ωB97M-V/SMD//B3LYP-D4 gives Si–Si bond rupture in aqueous medium with H2F3⁻ as the etching species (silicon represented by the cluster SiH(SiH3)2–SiH3) (3 additional explicit water molecules, 1 M etchant, associative mechanism) (remark: this method missed its lab check) a gas-phase electronic energy component of the Gibbs free energy of activation at 25 °C of 25.3 kJ mol⁻¹, a continuum solvation correction ΔΔG_solv to the free-energy barrier at 25 °C of 36.1 kJ mol⁻¹, a ΔZPVE term in ΔG‡ (25 °C) of -3.8 kJ mol⁻¹, a ΔH_therm contribution to ΔG‡(25 °C) of 1.0 kJ mol⁻¹ and a −TΔS contribution to ΔG‡ at 25 °C of 52.6 kJ mol⁻¹. ωB97M-V/SMD//B3LYP-D4 gives the aqueous cleavage of the Si-O bond of Si(OSi(OH)3)2(OH)-OSi(OH)3 (a cluster model of SiO2) by F⁻ (3 additional explicit water molecules, 1 M etchant, associative mechanism) (remark: this method missed its lab check) a gas-phase electronic energy component of the Gibbs free energy of activation at 25 °C of 25.0 kJ mol⁻¹, a continuum solvation correction ΔΔG_solv to the free-energy barrier at 25 °C of 20.7 kJ mol⁻¹, a ΔZPVE term in ΔG‡ (25 °C) of 6.2 kJ mol⁻¹, a ΔH_therm contribution to ΔG‡(25 °C) of -4.1 kJ mol⁻¹ and a −TΔS contribution to ΔG‡ at 25 °C of 9.8 kJ mol⁻¹. ωB97M-V/SMD//B3LYP-D4 predicts that the aqueous cleavage of the Si-N bond of Si(OH)2-NH in the ring Si(OH)2NH(SiH2NH) (a cluster model of silicon nitride) by water (3 additional explicit water molecules, pure water, associative mechanism) (remark: this method missed its lab check; ωB97M-V's Si-N barriers are far below those from measured etch rates) has a gas-phase electronic energy component of the Gibbs free energy of activation at 25 °C of -5.8 kJ mol⁻¹, a continuum solvation correction ΔΔG_solv to the free-energy barrier at 25 °C of -14.6 kJ mol⁻¹, a ΔZPVE term in ΔG‡ (25 °C) of 15.6 kJ mol⁻¹, a ΔH_therm contribution to ΔG‡(25 °C) of -4.0 kJ mol⁻¹ and a −TΔS contribution to ΔG‡ at 25 °C of 51.8 kJ mol⁻¹. ωB97M-V/SMD//B3LYP-D4 predicts that the ring opening of Si(OH)2O(SiH2O) (a cluster model for strained SiO2) by HF in water at the Si–O bond of Si(OH)2-O (3 additional explicit water molecules, 1 M etchant, associative mechanism) (remark: this method missed its lab check) has a gas-phase electronic energy component of the Gibbs free energy of activation at 25 °C of -12.0 kJ mol⁻¹, a continuum solvation correction ΔΔG_solv to the free-energy barrier at 25 °C of -13.4 kJ mol⁻¹, a ΔZPVE term in ΔG‡ (25 °C) of 4.3 kJ mol⁻¹, a ΔH_therm contribution to ΔG‡(25 °C) of -0.9 kJ mol⁻¹ and a −TΔS contribution to ΔG‡ at 25 °C of 51.8 kJ mol⁻¹. ωB97M-V/SMD//B3LYP-D4 gives the aqueous cleavage of the Si-O bond of Si(OH)-O at a bridgehead of the cage Si(OSiH2O)3SiH (a cluster model of SiO2) by HF (3 additional explicit water molecules, 1 M etchant, associative mechanism) (remark: this method missed its lab check) a gas-phase electronic energy component of the Gibbs free energy of activation at 25 °C of 15.0 kJ mol⁻¹, a continuum solvation correction ΔΔG_solv to the free-energy barrier at 25 °C of -22.9 kJ mol⁻¹, a ΔZPVE term in ΔG‡ (25 °C) of 7.5 kJ mol⁻¹, a ΔH_therm contribution to ΔG‡(25 °C) of -1.1 kJ mol⁻¹ and a −TΔS contribution to ΔG‡ at 25 °C of 58.6 kJ mol⁻¹. ωB97M-V/SMD//B3LYP-D4 predicts that the aqueous cleavage of the Si-O bond of Si(CH3)3-OSiH3 (a cluster model of a low-k organosilicate) by H2O2 (keeping its O-O bond) (3 further explicit waters, etchant at 1 mol/L, associative path) (remark: this method missed its lab check) has a gas-phase electronic energy component of the Gibbs free energy of activation at 25 °C of 62.3 kJ mol⁻¹, a continuum solvation correction ΔΔG_solv to the free-energy barrier at 25 °C of 11.7 kJ mol⁻¹, a ΔZPVE term in ΔG‡ (25 °C) of 5.2 kJ mol⁻¹, a ΔH_therm contribution to ΔG‡(25 °C) of -3.4 kJ mol⁻¹ and a −TΔS contribution to ΔG‡ at 25 °C of 60.7 kJ mol⁻¹. ωB97M-V/SMD//B3LYP-D4 gives water-induced Si–Si bond scission in the Si(OH)2F-SiH3 cluster model of silicon in aqueous solution (3 additional explicit water molecules, pure water, associative mechanism) (remark: this method missed its lab check) a gas-phase electronic energy component of the Gibbs free energy of activation at 25 °C of 105.6 kJ mol⁻¹, a continuum solvation correction ΔΔG_solv to the free-energy barrier at 25 °C of -62.8 kJ mol⁻¹, a ΔZPVE term in ΔG‡ (25 °C) of -0.7 kJ mol⁻¹, a ΔH_therm contribution to ΔG‡(25 °C) of -1.0 kJ mol⁻¹ and a −TΔS contribution to ΔG‡ at 25 °C of 43.2 kJ mol⁻¹. ωB97M-V/SMD//B3LYP-D4 predicts that the aqueous etching reaction in which HF acts with H3PO4 to split the Si–N bond of Si(NH2)2F-NHSiH3 (a model cluster for Si3N4) (associative mechanism, 3 additional explicit waters, preformed etchant complex at 1 mol/L) (remark: this method missed its lab check; probably overstates the barrier, as another protonated group would leave first; ωB97M-V's Si-N barriers are far below those from measured etch rates) has a gas-phase electronic energy component of the Gibbs free energy of activation at 25 °C of 20.3 kJ mol⁻¹, a continuum solvation correction ΔΔG_solv to the free-energy barrier at 25 °C of 32.0 kJ mol⁻¹, a ΔZPVE term in ΔG‡ (25 °C) of -9.9 kJ mol⁻¹, a ΔH_therm contribution to ΔG‡(25 °C) of 2.3 kJ mol⁻¹ and a −TΔS contribution to ΔG‡ at 25 °C of -6.6 kJ mol⁻¹. ωB97M-V/SMD//B3LYP-D4 gives the breaking of the Si–F bond in Si(OH)F2-F by aqueous OH⁻ (3 additional explicit water molecules, 1 M etchant, associative mechanism) (remark: this method missed its lab check) a gas-phase electronic energy component of the Gibbs free energy of activation at 25 °C of 81.1 kJ mol⁻¹, a continuum solvation correction ΔΔG_solv to the free-energy barrier at 25 °C of -30.4 kJ mol⁻¹, a ΔZPVE term in ΔG‡ (25 °C) of -8.7 kJ mol⁻¹, a ΔH_therm contribution to ΔG‡(25 °C) of -5.9 kJ mol⁻¹ and a −TΔS contribution to ΔG‡ at 25 °C of 13.9 kJ mol⁻¹. ωB97M-V/SMD//B3LYP-D4 gives Si-N bond scission by aqueous HCl in Si(OH)3-NHSiH3 (a model cluster for Si3N4) (associative mechanism, 3 additional explicit waters, preformed etchant complex at 1 mol/L) (remark: this method missed its lab check; ωB97M-V's Si-N barriers are far below those from measured etch rates) a gas-phase electronic energy component of the Gibbs free energy of activation at 25 °C of 69.6 kJ mol⁻¹, a continuum solvation correction ΔΔG_solv to the free-energy barrier at 25 °C of -28.6 kJ mol⁻¹, a ΔZPVE term in ΔG‡ (25 °C) of 0.2 kJ mol⁻¹, a ΔH_therm contribution to ΔG‡(25 °C) of -1.1 kJ mol⁻¹ and a −TΔS contribution to ΔG‡ at 25 °C of 3.9 kJ mol⁻¹. ωB97M-V/SMD//B3LYP-D4 predicts that the wet-etch reaction in which aqueous OH⁻ breaks the Ge-Ge bond of germanium modeled as a GeH(OH)2-GeH3 cluster (3 additional explicit water molecules, 1 M etchant, associative mechanism) (remark: this method missed its lab check; ωB97M-V's barriers for Ge and SiGe are far above those from measured etch rates) has a gas-phase electronic energy component of the Gibbs free energy of activation at 25 °C of -79.3 kJ mol⁻¹, a continuum solvation correction ΔΔG_solv to the free-energy barrier at 25 °C of 93.3 kJ mol⁻¹, a ΔZPVE term in ΔG‡ (25 °C) of 2.1 kJ mol⁻¹, a ΔH_therm contribution to ΔG‡(25 °C) of -4.4 kJ mol⁻¹ and a −TΔS contribution to ΔG‡ at 25 °C of 63.2 kJ mol⁻¹. ωB97M-V/SMD//B3LYP-D4 gives the cleavage of the Ge–H bond in the SiGe cluster model GeH(SiH3)F–H by HF in aqueous solution (3 additional explicit water molecules, 1 M etchant, associative mechanism) (remark: this method missed its lab check; ωB97M-V's barriers for Ge and SiGe are far above those from measured etch rates) a gas-phase electronic energy component of the Gibbs free energy of activation at 25 °C of 111.1 kJ mol⁻¹, a continuum solvation correction ΔΔG_solv to the free-energy barrier at 25 °C of -25.8 kJ mol⁻¹, a ΔZPVE term in ΔG‡ (25 °C) of -5.4 kJ mol⁻¹, a ΔH_therm contribution to ΔG‡(25 °C) of 1.7 kJ mol⁻¹ and a −TΔS contribution to ΔG‡ at 25 °C of 44.2 kJ mol⁻¹.